r2SCAN+D4 predicts that bis(pentafluorophenyl) telluride (space group P2$_{1}$, no. 4) has a lattice energy (E$_{latt}$) of 108.1 kJ mol⁻¹.

r2SCAN+D4 predicts that C$_{6}$H$_{8}$O$_{2}$N$_{3}$Cl (space group P2$_{1}$/c, no. 14) has a lattice energy (E$_{latt}$) of 133.1 kJ mol⁻¹.

r2SCAN+D4 gives C6N4 (space group P21/c) a lattice energy (E$_{latt}$) of 86.6 kJ mol⁻¹.

r2SCAN+D4 predicts that C$_{6}$O$_{3}$N$_{6}$ (space group P6$_{3}$/m, no. 176) has a lattice energy (E$_{latt}$) of 85.8 kJ mol⁻¹.

r2SCAN+D4 gives C$_{6}$ON$_{4}$ (space group P2$_{1}$/c, no. 14) a lattice energy (E$_{latt}$) of 88.9 kJ mol⁻¹.

r2SCAN+D4 gives CS$_{2}$O$_{3}$F$_{2}$ (space group P3$_{1}$21, no. 152) a lattice energy (E$_{latt}$) of 88.9 kJ mol⁻¹.

r2SCAN+D4 gives HgSH (space group P2$_{1}$/c, no. 14) a lattice energy (E$_{latt}$) of 138.0 kJ mol⁻¹.

r2SCAN+D4 gives carbon tetrafluoride (space group C2/c, no. 15) a lattice energy (E$_{latt}$) of 21.1 kJ mol⁻¹.

r2SCAN+D4 gives C$_{2}$H$_{4}$O$_{2}$SeS (space group Pc, no. 7) a lattice energy (E$_{latt}$) of 94.2 kJ mol⁻¹.